First-principles data

r²SCAN+rVV10 predicts that orthorhombic TlFeUSe₃ (space group No. 63) has a plasma frequency of 1.68 eV, a rms Fermi velocity of 2.39 ×10⁵ m/s, a resistivity times mean free path of 45.9 ×10⁻¹⁶ Ω m², a lowest plasma frequency of 0.58 eV, a highest plasma frequency of 2.17 eV and a resistivity times mean free path along best axis of 27.5 ×10⁻¹⁶ Ω m². r²SCAN+rVV10 predicts that the Mössbauer signal from 121Sb nuclei in orthorhombic BaCuSb₂ (space group No. 63) has a mean isomer shift against InSb of -0.66 mm/s. r²SCAN+rVV10 gives the 121Sb Mössbauer spectrum of SrSb6S8I4 (space group P-1) a mean isomer shift against InSb of -5.41 mm/s. r²SCAN+U predicts that triclinic CsMo₄O₄(P₃O₁₀)(P₂O₇)₂ (space group No. 2) has a distance to the next valence band of its spin of 0.05 eV.